Calculations on an adlayer of BH on Mo(111) (1.2 nm² cell) with RPBE//rev-vdW-DF2 (remark: lies above a mixture of thinner and denser layers in rev-vdW-DF2) yield a mean formation energy per adsorbate (2.5 per nm², against BH3(g) and H2(g)) of -1.82 eV.
Calculations on the band of the bend of SiH bonded to three Si (4 modes per cell) at the reacting site before the step BH3(g) → BH2* + H* (at two bonded surface atoms (bare Si and bare Si)) on Si(110) covered with hydrogen except at the reacting site (slab model with a cell area of 1.3 nm²) with PBEsol (remark: not checked against measurements; rough, from few k-points) yield an infrared intensity (per cell, summed over both in-plane directions) of 1100 km/mol.
Calculations on the reaction O-H* + HfCl4 → O-HfCl3* + HCl at a full inhibitor layer of trimethoxy(phenyl)silane (bound by SiPh(OMe)3 + H* → SiC8H11O2* + CH4O; 2.1 per nm²) on a-SiO$_2$ with a surface OH coverage of 4.1 per nm² (at a gas pressure of 10 Pa, in a 1.45 nm² simulation cell) with transition-state theory on optB88-vdW//r2SCAN+rVV10 (remark: not checked against measurements; one patch of a glass that a learned potential made; the slab has a lower form; with estimated vibrations) yield a Arrhenius activation energy of the reaction from the adsorbed state (250 °C) of 0.64 eV, a log10 of the rate constant of the reaction from the adsorbed state in s⁻¹ (250 °C) of 7.0, a log10 of the reverse rate constant in s⁻¹ (250 °C) of 10.0, a Arrhenius activation energy of desorption of the gaseous product (250 °C) of 0.27 eV, a log10 of the rate constant of desorption of the gaseous product in s⁻¹ (250 °C) of 13.0 and a log10 of the reaction probability per collision (250 °C) of 0.0.
Calculations on Sn on In's site next to a vacancy of In in InGaZnO4 [P2/m] (Ga and Zn ordered in rows, charge -1, spin 1/2, on the In site with 6 O at a mean 2.19 Å and the In site with 6 O at a mean 2.19 Å, about C1 symmetry, nucleus: In with 6 O at 2.14 to 2.22 Å, 5.07 Å from the atom with the most spin) with HSE06 yield a net spin on the atom (in its Voronoi cell) of 0.000 electrons.
Calculations on the gas-phase dissociative electron attachment e⁻ + Si(NEt2) → Si + NEt2⁻ with r2SCAN-D4//ωB97X-D3(BJ) (remark: not checked against measurements) yield a thermochemical threshold energy at 0 K of 3.14 eV.
Calculations on the reaction Mo(CO)6 → MoC6O6(NH2)* (in which the surface's Si-N bond parts, with what it took from the surface in brackets) at a full inhibitor layer of benzenethiol (bound by PhSH + NH2* → C6H5S* + NH3; 3.4 per nm²) on NH$_2$/NH-terminated amorphous Si$_3$N$_4$ (4.3 NH$_2$/nm², 4.3 NH/nm²) (at a gas pressure of 10 Pa, in a 1.16 nm² simulation cell) with transition-state theory on rev-vdW-DF2//r2SCAN+rVV10 (remark: not checked against measurements; its edge-sharing tetrahedra may be unusually reactive; one patch of a glass that a learned potential made; the slab has a lower form; with estimated vibrations) yield a log10 of the net rate per site in s⁻¹, ignoring competing reactions (150 °C) of -32.2, a log10 of the net rate per site in s⁻¹, ignoring competing reactions (250 °C) of -26.1 and a log10 of the net rate per site in s⁻¹, ignoring competing reactions (350 °C) of -22.1.
With ωB97M-V//ωB97X-D3(BJ), we obtain for gaseous Mg(OMe) (name: methoxomagnesium) a Mg 3s share of the orbital emptied by vertical ionization of 82 %, a share of the orbital emptied by vertical ionization that lies outside the free atoms' occupied shells of 12 % and a root-mean-square radius of the orbital emptied by vertical ionization of 1.8 Å.
Calculations on the aqueous equilibrium [CrO3(OH)]⁻ ⇌ [CrO4]²⁻ + H⁺ with r2SCAN-D4/SMD//B3LYP-D4 with 12 explicit outer waters (remark: the same calculation in ωB97M-V/SMD missed its lab check; the method's mean absolute error on like measurements is 2.6 log units) yield a pKa at 25 °C of 2.6.
With LAK + Landauer transport, we obtain for Mg substituting for Al at the Σ3 (112)[1-10] symmetric tilt grain boundary in CsCl-type RuAl (2.29 solute atoms per nm²) (remark: the same calculation in r2SCAN missed its lab check on pure metals' clean boundaries; may not be converged) a specific resistance added to the clean boundary's of 0.049 fΩ m², a specific resistance of 0.746 fΩ m², a mean electron reflection probability of 50.4 % and a Landauer conductance per area of 0.6764 ×10¹⁵ S/m².
With DD-r2SCAN, we obtain for interstitial Si in 3C-SiC [F$\bar{4}$3m] (most stable geometry for each charge state) (remark: the spin is unsure; not checked against measurements) a relaxation volume (charge +2, Fermi level at the valence band top) of 8.2 Å³, a relaxation volume (charge +2, Fermi level at the conduction band bottom) of 7.6 Å³, a slope of the formation energy with tensile biaxial strain in the (001) plane (charge +2, Fermi level at the valence band top) of -163 meV/%, a slope of the formation energy with tensile strain under uniaxial stress along [110] (charge +2, Fermi level at the valence band top, minimum over orientations) of -94 meV/% and a slope of the formation energy with tensile strain under uniaxial stress along [110] (charge +2, Fermi level at the valence band top, maximum over orientations) of -79 meV/%.
With r2SCAN on r2SCAN+rVV10 geometries, we obtain for a C atom (in C4H10Al; bonded to 3 H and C; one of 2 alike) of reacted AlEt3 (split into C4H10Al (on Ge) and C2H5 (on Si)) on H/Si$_{0.5}$Ge$_{0.5}$(100)-(2×1) with two H per dimer, one on each atom (areal coverage of 0.82 per square nanometer) (remark: one random arrangement of the alloy; other products may be lower) a Bader charge of C (ground state) of -0.03 e, a Bader charge of C (with the core hole, counting its charge) of -1.09 e, an adsorbate's gain of Bader electrons with the core hole (which overstates the charge transfer) of 0.14 and a range of the initial-state C 1s shifts over the like atoms (highest less lowest) of 0.07 eV.
With transition-state theory on optB88-vdW//r2SCAN+rVV10, we obtain for the reaction Hf(NMe2)4 → Hf(NMe2)3* + NMe2* (Hf(NMe2)4 = tetrakis(dimethylamido)hafnium) at a full inhibitor layer of acetylacetone (enol) (bound by Hacac → C5H7O2* + H*; 2.6 per nm²) on bare TiSi$_2$(001) in the C54 phase (at a gas pressure of 10 Pa, in a 1.57 nm² simulation cell) (remark: not checked against measurements; no saddle was found; the product can fall back, so it assumes a further step that takes 1 s; the products lie above the transition state; the slab has a lower form; with estimated vibrations) a log10 of the net rate per site in s⁻¹, ignoring competing reactions (150 °C) of -45.7, a log10 of the net rate per site in s⁻¹, ignoring competing reactions (250 °C) of -40.6 and a log10 of the net rate per site in s⁻¹, ignoring competing reactions (350 °C) of -37.1.
With HISS, we obtain for H-decorated O vacancy near the interface of amorphous Al$_2$O$_3$ on amorphous InGaZn$_4$O$_7$ (a-InGaZn$_4$O$_7$ side of interface 1, d = 2.2 Å) (remark: one site in one model; a lower structure may be missing; the passivant doesn't stay bonded at the defect; not checked against measurements) a binding energy (positive if bound) relative to a free H atom (charge +2 before and after) of 2.43 eV.
Calculations on an O atom (bonded to 1 In, 1 Ga and 2 Zn; 3.52 Å from the defect) at interstitial H (charge -1; as a hydroxyl; nearest metals Ga at 2.4 Å, Zn at 2.6 Å, In at 2.7 Å, In at 2.7 Å and Zn at 3.0 Å) in amorphous InGaZnO_x (In/Ga/Zn molar ratio 1/3/6) with r2SCAN (remark: such values missed their lab check; a learned potential made the glass; metals trap two of the electrons, and in HSE06 such forms are almost never as stable as charge +1; the sign means little, as η is near 1) yield a quadrupole coupling C_Q of ¹⁷O of 3.80 MHz and a field-gradient asymmetry η of 0.95.
Calculations on gaseous SbHI (name: hydridoiodoantimony) with ωB97M-V//ωB97X-D3(BJ) (remark: not checked against measurements) yield an adiabatic electron affinity of 1.80 eV.
Calculations on the TaN(10$\bar{1}$1) surface reaction CH$_2$CCH* → CH$_2$CC* + H* (ε phase, N-terminated slab) with optB88-vdW//rev-vdW-DF2 (remark: the same calculation in rev-vdW-DF2 missed its lab check) yield an activation barrier from the adsorbed reactant of 1.05 eV.
Calculations on Zr-substituted polar orthorhombic HfO$_2$ (75% of cation sites) with plane-by-plane dopant filling of adjacent cation planes normal to the Pca2_1 c axis (mechanically free, Zr$_{24}$Hf$_8$O$_{64}$ cell, monodomain, long axis as 1, polarization as 3, sign of P taken from the fluorite reference) with LDA (remark: not checked against measurements) yield a piezoelectric constant d33 of -3.2 pm/V, a piezoelectric constant d31 of -0.9 pm/V, a piezoelectric constant d32 of -2.6 pm/V, a piezoelectric constant d15 of -1.9 pm/V, a piezoelectric constant d24 of 8.5 pm/V and a piezoelectric constant d33,f of a clamped film (along c) of -4.43 pm/V.
With r2SCAN+rVV10//rev-vdW-DF2, we obtain for an adlayer of N(CH3)2 on Al-terminated θ-CuAl2(001) (1.46 nm² cell) (remark: not checked against measurements; the surface itself rearranges; at best metastable in rev-vdW-DF2; may be far too high, as forms that rebuild the surface were set aside) a mean formation energy per adsorbate (6.2 per nm², against CH4(g), NH3(g) and H2(g)) of 1.60 eV.
Calculations on an ordered monolayer of the thiol C8H18S (R-SH → RS* + H*, R = octyl, H* on a surface anion) on pristine (101) face of TiO$_2$ in the anatase structure (coverage 3.45 molecules nm⁻², 2 per surface cell) with BEEF-vdW on rev-vdW-DF2 geometries (remark: not checked against measurements; protons moved, so the layer isn't quite the equation's product) yield a reaction energy per molecule (from the uncoated surface and the gas, negative if favourable) of -1.01 eV.
With HSE06 on r2SCAN geometries, we obtain for an O atom (bonded to 1 In and 2 Zn; 3.61 Å from the defect) at interstitial H (charge -1; as a hydroxyl; nearest metals In at 2.5 Å, Zn at 2.5 Å, In at 2.9 Å, Zn at 3.0 Å and In at 3.2 Å) in amorphous InGaZnO_x (In/Ga/Zn molar ratio 2/2/1) (remark: such values missed their lab check; a learned potential made the glass; metals trap two of the electrons, and in HSE06 such forms are almost never as stable as charge +1; includes a lasting rearrangement of the glass) a quadrupole coupling C_Q of ¹⁷O of 3.78 MHz.
Calculations on an O–Ti defect pair (O$_\text{i}$–Ti$_\text{Hf}$) in baddeleyite-type HfO$_2$ (most stable geometry for each charge state) with HSE06 (remark: not checked against measurements) yield a lowest principal value of the elastic dipole (positive if it expands the crystal) (charge -2, Fermi level at the valence band top) of -10.0 eV, a middle principal value of the elastic dipole (positive if it expands the crystal) (charge -2, Fermi level at the valence band top) of -6.1 eV and a highest principal value of the elastic dipole (positive if it expands the crystal) (charge -2, Fermi level at the valence band top) of 2.3 eV.
Calculations on the aqueous reaction H2O2 + H14Si9 (SMILES [SiH2]1[SiH]2[SiH2][SiH]3[SiH2][SiH]1[SiH2][SiH]3[SiH2]2) → H2O + H14OSi9 (SMILES O1[SiH]2[SiH2][SiH]3[SiH2][SiH]1[SiH2][SiH]([SiH2]2)[SiH2]3) (1 mol dm⁻³ in pure water, undissociated forms, no explicit solvent) with ωB97M-V/SMD//B3LYP-D4 (remark: checked against only a few measurements) yield a Gibbs energy of reaction at 25 °C of -470.1 kJ/mol and an electronic energy of reaction of -486.1 kJ/mol.
With r2SCAN-D4//ωB97X-D3(BJ), we obtain for electron-impact dissociative attachment of AuCl(CO) gas forming Au(CO) and Cl⁻ (remark: not checked against measurements) a thermochemical threshold energy at 0 K of 1.11 eV.
With r2SCAN with semicore states, we obtain for an In atom (bonded to 6 O at 2.10 to 2.30 Å) in amorphous InGaZnO_x (In/Ga/Zn molar ratio 1/1/4) (pristine, quenched model 2) (remark: such values missed their lab check, which had only other elements; a learned potential made the glass) a quadrupole coupling C_Q of ¹¹⁵In of -174 MHz.
With ωB97X-V, we obtain for the product complex (PC) for the ligand exchange WCl$_5$(g) + Zn(C$_2$H$_5$)$_2$(g) → W(C$_2$H$_5$)Cl$_4$(g) + Zn(C$_2$H$_5$)Cl(g) (multiplicity: doublet) a W-Cl distance (bond that the reaction breaks) of 2.54 Å, a W-Cl Mayer bond order (bond that the reaction breaks) of 0.59, a Zn-C distance (bond that the reaction breaks) of 4.40 Å, a Zn-C Mayer bond order (bond that the reaction breaks) of 0.00, a W-C distance (bond that the reaction forms) of 2.08 Å and a W-C Mayer bond order (bond that the reaction forms) of 1.13.
Calculations on H interstitial in amorphous In-Ga-O (In:Ga = 1:5) (N = 180 atoms, sample 4) with HSE06 (relaxed in HSE06) (remark: a learned potential made the glass; not checked against measurements; the RPA puts such levels lower in energy) yield a transition level below conduction band (+1/-1, between each charge's most stable site, counting only the hydride at -1) of -0.23 eV and a transition level below conduction band (+1/-1, between each charge's most stable site) of -0.15 eV.
Calculations on the reaction SiH2Cl2(g) + H* → SiH2Cl* + HCl(g) (exchange with a surface group; the two bonds swap partners) at a surface Ge atom on H-terminated Ge(001)-(2×1) (2.56 nm² simulation cell) with transition-state theory on ωB97M-V//r2SCAN+rVV10 with a CCSD(T) cluster correction (remark: not checked against measurements) yield a log10 of the rate of crossing the barrier in s⁻¹ (from the gas at 1 Torr, per free site, 300 °C) of -12.1, a log10 of the rate of crossing the barrier in s⁻¹ (from the gas at 1 Torr, per free site, 400 °C) of -10.0, a log10 of the rate of crossing the barrier in s⁻¹ (from the gas at 1 Torr, per free site, 500 °C) of -8.3, a log10 of the rate constant of crossing the barrier in s⁻¹ (from the adsorbed state, 300 °C) of -3.9, a log10 of the rate constant of crossing the barrier in s⁻¹ (from the adsorbed state, 400 °C) of -1.4 and a log10 of the rate constant of crossing the barrier in s⁻¹ (from the adsorbed state, 500 °C) of 0.5.
Calculations on gaseous Mo(O)Et (name: ethyloxomolybdenum) with ωB97X-D3(BJ) yield a Mo-O distance of 1.674 Å, a Mo-C distance (center to ligand) of 2.112 Å and a C-Mo-O angle of 127 degrees.
With rev-vdW-DF2, we obtain for the reaction SiHBr* → SiH* + Br* on Si-terminated tetragonal WSi2(112) (remark: this method missed its lab check; the surface itself rearranges) an activation barrier from the adsorbed reactant of 0.13 eV.
Calculations on a Zn atom (bonded to 4 O; 3.56 Å from the defect) at an O vacancy holding one H (charge -1; as H on metal; the missing O was bonded to 4 Zn; nearest metals Zn at 1.8 Å, Zn at 1.8 Å, Zn at 2.2 Å, Zn at 2.7 Å and Zn at 3.3 Å) in amorphous ternary oxide containing gallium and zinc in a mole ratio of 1 to 5 with r2SCAN (remark: not checked against measurements; a learned potential made the glass; metals trap two of the electrons, and in HSE06 such forms are almost never as stable as charge +1; without the cell's charged background, about 0.2 eV higher per unit of positive charge; with the core hole its sign may differ) yield an initial-state Zn 1s binding-energy shift (relative to its element's mean in the defect-free film) of 0.02 eV and an initial-state Zn 1s binding-energy shift (relative to the same atom without the defect) of 0.16 eV.
Calculations on a C atom (bonded to O, and to 4 W of the surface) of intact adsorbed CO on uncovered (110) face of tungsten (areal coverage of 0.88 per square nanometer) with RPBE ΔSCF on r2SCAN+rVV10 geometries (remark: not checked against measurements) yield a core-level C 1s binding-energy shift (relative to C bonded to O in gaseous CO, after adding the adsorbate-free surface's work function) of -6.74 eV.
With RPBE-D3//r2SCAN+rVV10, we obtain for CF$_2$ adsorbed on bare rutile-phase SnO$_2$(110) (undissociated, 0.78 molecules/nm²) (remark: not checked against measurements; electrons probably enter the slab's conduction band, so it's sensitive to the cell and method; a lower structure may have been missed; depends on the slab's thickness; a bond of the surface opens) an adsorption energy (negative if bound) of -2.76 eV.